First-principles data

Calculations on the reaction O-Zr(NEtMe)3* + O3 → O-Zr(NEtMe)2(NMeCHMe-OOOH)* (oxidant's insertion; following O-H* + Zr(NEtMe)4 → O-Zr(NEtMe)3* + HNEtMe; the grafted Zr is bonded to one O and one OH of the surface) on α-cristobalite SiO2(101) with 4.9 single silanols per nm² (1.63 nm² cell) with RPBE//r²SCAN+rVV10 (remark: not checked against measurements) yield an E(product) − E(separated reactants) of -1.55 eV.
Calculations on a pair made of an iron substitutional on gallium and a tin substitutional on gallium (Fe(Ga)–Sn(Ga)) in wurtzite GaN (M_tot = 5 μ_B at q = +1, M_tot = 4 μ_B at q = 0, metastable state at q = 0) with r2SCAN (remark: such values missed their lab check) yield a photoluminescence linewidth at 0 K for recombination of a valence-band hole with the defect in charge state 0 of 0.42 eV.
Calculations on a tungsten substitutional on platinum (W(Pt)) in Al2Pt [Fm-3m, No. 225] with r2SCAN (remark: not checked against measurements) yield a W impurity formation energy, referenced to bulk W and bulk Pt of 5.30 eV.
With HSE06, we obtain for oxygen vacancy with incorporated fluorine near the interface between amorphous La2O3 and the amorphous SiO2 beneath it (at a depth of 3.1 Å in amorphous La2O3 from interface 1) (remark: one site in one model; a lower electronic state wasn't relaxed; not checked against measurements) an Eb(F) referenced to F interstitial 5.2 Å inside a-La2O3, bound > 0, EF = EC of a-La2O3 of -0.38 eV.
Calculations on an arsenic substitutional on oxygen (As(O)) in sapphire (Al2O3) (neutral charge state with 1 unpaired electron) with r2SCAN yield an As–Al interatomic distance (2 closest Al neighbours) of 2.14 Å, a stretching force constant between arsenic and each of its 2 nearest aluminum atoms of 19.8 eV/Å², a distance from As to each of its 3rd to 4th closest Al neighbors of 2.27 Å and a radial force constant per pair for the 3rd to 4th shortest As–Al distances of 11.0 eV/Å².
With PBEsol ΔSCF on r²SCAN+rVV10 geometries, we obtain for a Cl atom (bonded to W) of intact adsorbed WCl5 on clean c-TaN(100) with a distorted structure (coverage = 0.65/nm2) (remark: not checked against measurements; the thin slab distorts; the surface is metastable, as it has a lower form; the slab is probably too thin, so it may be 0.4 eV off) a Cl 2p3/2 binding energy shift relative to Cl bonded to H in gas-phase HCl (work function of the adsorbate-free surface added) of -6.14 eV.
With PBEsol on r²SCAN geometries, we obtain for Mg on Si's site in Ti3SiC2 [P63/mmc] (remark: not checked against measurements) a Mg impurity formation energy, referenced to bulk Mg and bulk Si of 1.69 eV.
With ωB97X-D3(BJ), we obtain for the gas-phase insertion MoHCp(CO)3 + SiF2 → Mo(SiHF2)Cp(CO)3 a Mo–H bond distance (reacting bond, first reactant) of 1.70 Å, a Mayer bond order of the reacting Mo-H bond in the first reactant of 0.72 and a Hirshfeld partial charge on the Mo atom of the first reactant of 0.30 e.
With r2SCAN, we obtain for a Zn atom (bonded to 4 O; 3.75 Å from the defect) at an O vacancy with one H 2.7 Å away (charge -1; as H on metal; the missing O was bonded to 2 In and 2 Zn; the metals nearest to the vacant site are In at 1.7 Å, Zn at 1.9 Å, In at 2.0 Å, Zn at 2.7 Å and Ga at 3.6 Å) in amorphous phase of In-Ga-Zn-O with 5:1:6 cation stoichiometry (remark: such values missed their lab check; a learned potential made the glass; it may ionize in a larger cell; metals trap two of the electrons, and in HSE06 such forms are almost never as stable as charge +1) a ⁶⁷Zn C_Q of 17.0 MHz and a quadrupolar asymmetry of 0.67.
With TASK on r²SCAN geometries, we obtain for In2O3 (Ia-3) with Ge on 1.56% of the In sites (4.8×10²⁰ cm⁻³) (periodic array of neutral dopants, site beside 6 O, at the undoped r2SCAN lattice, site symmetry -3, no spin-orbit coupling) (remark: the same calculation in HSE06 missed its lab check; another form is close in energy, and other methods may prefer it) an EF − EV of 3.351 eV, an absorption-edge blueshift of 0.695 eV, an optical effective mass of electrons m*_opt of 0.345 mₑ and a plasma energy Ep without background dielectric screening of 1.38 eV.
Calculations on HfO2 (polar orthorhombic Pca2₁) doped with In on 6.25% of the cation sublattice and charge-balanced by vacancies on 1.56% of O sites (uniform cation-plane-crossing switching path through Pbcm (oxygen crosses), (001) film, ε_biax = +2%, one quasirandom Hf30In2O63 cell) with r2SCAN (remark: the same calculation in r2SCAN+rVV10 missed its lab check; real films switch at far lower fields) yield an Ec (intrinsic, max. path slope, forward) of 20.5 MV/cm and an intrinsic coercive field from the maximum slope of the switching path, backward of 18.1 MV/cm.
Calculations on an O atom (bonded to 1 Si at 1.62 Å, 1 Ga at 2.16 Å and 1 In at 2.18 Å; bonded to the added Si; 2.5 Å into the amorphous InGa3Zn2O8 from the interface) at Si on Ga's site with added H (charge +2; 1.8 Å into the amorphous InGa3Zn2O8 from the interface) in a stack of a-HfO2-coated a-InGa3Zn2O8 with HSE06 ΔSCF (remark: atoms' shifts narrowly missed their lab check; one small model of the interface; includes a wider rearrangement of the stack) yield an oxygen 1s binding energy minus its average over the interior of the amorphous InGa3Zn2O8 lacking the defect of 0.73 eV.
Calculations on a pair made of a germanium substitutional on aluminum and a silicon substitutional on aluminum (Ge(Al)–Si(Al)) in wurtzite AlN [P63mc, No. 186] (charge -1, spin 1/2, about Cs symmetry, nucleus: N with 1 Si at 1.68 Å and 2 Al at 1.84 Å, 2.62 Å from the atom with the most spin) with HSE06 (remark: this charge is never the stable one) yield a principal component of A(¹⁴N) with the smallest absolute value of 29.1 MHz, a ¹⁴N A-tensor eigenvalue of intermediate magnitude of 29.1 MHz, a largest-magnitude principal value of the ¹⁴N hyperfine tensor of 39.3 MHz and a core spin-polarisation contribution to the ¹⁴N Fermi contact term of -2.90 MHz.
Calculations on the reaction O-H* + WF6 → O-WF5* + HF (first ligand exchange) on hydroxylated rutile SnO2(110) with terminal OH at 4.7 nm⁻² and bridging OH at 4.7 nm⁻² (1.29 nm² simulation cell) with HSE06-D3(BJ)//r²SCAN+rVV10 (remark: r2SCAN+rVV10 missed its lab check on barriers; sensitive to the slab's thickness) yield a barrier height with respect to an intermediate of 0.70 eV, a transition-state energy relative to the separated reactants of -0.46 eV, an Eb,rev from an intermediate state of 0.83 eV and an overall reaction barrier, maximum energy rise from any state to a subsequent state, including product desorption of 0.94 eV.
With r²SCAN on r²SCAN+rVV10 geometries, we obtain for a Cl atom (in ClHf; bonded to Hf) of the adsorbed product of the step O-H* + (O)2HfCl2* → (O)3HfCl* + HCl (earlier: HfCl4 binds at O-H and loses Cl as HCl, then the grafted group loses Cl as HCl to another O-H) on hydroxyl-covered monoclinic HfO2(001) with a bridging OH density of 7.6 × 10¹⁴ cm⁻² (coverage = 0.95/nm2) (remark: the product may have lower forms) an atoms-in-molecules (AIM) charge on Cl in the ground state of -0.67 e, a Bader charge of Cl with the core hole (hole charge included) of 0.10 e and a screening electrons gained by the adsorbate with the core hole (Bader count, which overstates charge transfer) of 0.27.
Calculations on a Cl atom (bonded to Al; one of 2 alike) of intact adsorbed AlCl3 on pristine Si0.5Ge0.5(100) with buckled dimers in a p(2×2) arrangement (coverage = 0.82/nm2) with PBEsol ΔSCF on r²SCAN+rVV10 geometries (remark: not checked against measurements; one random arrangement of the alloy) yield a Cl 2p3/2 binding energy shift relative to Cl bonded to Al in gas-phase AlCl3 of -2.58 eV.